Mo3RuPt2Si3 [P3m1] (on the lattice of Mo3RuNi2Si3) was studied in WC, where its average DOS within approximately ±0.2 eV of the Fermi level equals 0.311 states/eV per atom.